Simulation summary

CrSe₄Te (space group #12) / r2SCAN+rVV10 / N(EF) including spin-orbit coupling: 0.17 per eV per atom
TaPt2Cu (space group I4/mmm) / r2SCAN meta-GGA / N(EF) including spin-orbit coupling: 0.25 per eV per atom / cohesive energy per atom with spin-orbit coupling (SOC): 6.04 eV/atom
Ca4TlPb3 (space group P4/mmm) / r2SCAN meta-GGA / N(EF) including spin-orbit coupling: 0.40 per eV per atom
Au₅Sb (space group #65) / r2SCAN meta-GGA / N(EF) including spin-orbit coupling: 0.33 per eV per atom
zirconium ditelluride (ZrTe₂) (space group #166) / r2SCAN+rVV10 / N(EF) including spin-orbit coupling: 0.23 per eV per atom
Pt₅Si₃Sr₂ (space group #72) / r2SCAN meta-GGA / N(EF) including spin-orbit coupling: 0.37 per eV per atom
C₂PtSc₄ (space group #63) / r2SCAN meta-GGA / N(EF) including spin-orbit coupling: 0.58 per eV per atom / cohesive energy per atom with spin-orbit coupling (SOC): 5.96 eV/atom
CGaTaZr (space group #187) / r2SCAN meta-GGA / N(EF) including spin-orbit coupling: 0.35 per eV per atom
BiSc₄Se₂Te (space group #10) / r2SCAN meta-GGA / N(EF) including spin-orbit coupling: 0.52 per eV per atom
Sc3TaRh12 (space group P4/mmm) / r2SCAN meta-GGA / N(EF) including spin-orbit coupling: 0.87 per eV per atom / cohesive energy per atom with spin-orbit coupling (SOC): 5.81 eV/atom
Pd2AuSi4 (space group R-3m) / r2SCAN meta-GGA / N(EF) including spin-orbit coupling: 0.26 per eV per atom
Eu₃IrO₇ (space group #63) / r2SCAN meta-GGA / N(EF) including spin-orbit coupling: 0.59 per eV per atom
C₅Hf₄Zr (space group #87) / r2SCAN meta-GGA / N(EF) including spin-orbit coupling: 0.12 per eV per atom / cohesive energy per atom with spin-orbit coupling (SOC): 7.84 eV/atom
CuPdPt₆ (space group #123) / r2SCAN meta-GGA / N(EF) including spin-orbit coupling: 1.04 per eV per atom
Ta8Tc (space group I4/mmm) / r2SCAN meta-GGA / N(EF) including spin-orbit coupling: 0.92 per eV per atom
Fe2IrGe (space group F-43m) / r2SCAN meta-GGA / N(EF) including spin-orbit coupling: 0.51 per eV per atom
Co2AuSe4 (space group Fd-3m) / r2SCAN meta-GGA / N(EF) including spin-orbit coupling: 0.41 per eV per atom
Al₂Au₆In₂Sr (space group #12) / r2SCAN meta-GGA / N(EF) including spin-orbit coupling: 0.33 per eV per atom
Bi₅Ca₂La (space group #139) / r2SCAN+rVV10 / N(EF) including spin-orbit coupling: 0.51 per eV per atom
IrMg₆PtSr₂ (space group #225) / r2SCAN meta-GGA / N(EF) including spin-orbit coupling: 0.40 per eV per atom
Mg₃MnN₈Ta₃ (space group #166) / r2SCAN meta-GGA / N(EF) including spin-orbit coupling: 0.16 per eV per atom / cohesive energy per atom with spin-orbit coupling (SOC): 5.74 eV/atom
AcAu₂RbSb₂ (space group #164) / r2SCAN+rVV10 / N(EF) including spin-orbit coupling: 0.14 per eV per atom
AuCu₄Ho (space group #216) / r2SCAN meta-GGA / N(EF) including spin-orbit coupling: 0.54 per eV per atom
Ir₂Pd₃Ti₄ (space group #12) / r2SCAN meta-GGA / N(EF) including spin-orbit coupling: 0.79 per eV per atom
Au₂GaPdSc₄ (space group #166) / r2SCAN meta-GGA / N(EF) including spin-orbit coupling: 0.57 per eV per atom
Hf4ZnC2 (space group Cmcm) / r2SCAN meta-GGA / N(EF) including spin-orbit coupling: 0.38 per eV per atom / cohesive energy per atom with spin-orbit coupling (SOC): 6.55 eV/atom
SrLa3Pt8 (space group R3m) / r2SCAN meta-GGA / N(EF) including spin-orbit coupling: 0.55 per eV per atom
GeLaPtZn₂ (space group #44) / r2SCAN meta-GGA / N(EF) including spin-orbit coupling: 0.47 per eV per atom
AgAuBaSb₂ (space group #129) / r2SCAN+rVV10 / N(EF) including spin-orbit coupling: 0.35 per eV per atom
AmLaN₂ (space group #166) / r2SCAN meta-GGA / N(EF) including spin-orbit coupling: 0.76 per eV per atom
Bi₃In₇Sn₂ (space group #10) / r2SCAN+rVV10 / N(EF) including spin-orbit coupling: 0.45 per eV per atom
InIr₂La₈ (space group #12) / r2SCAN meta-GGA / N(EF) including spin-orbit coupling: 0.97 per eV per atom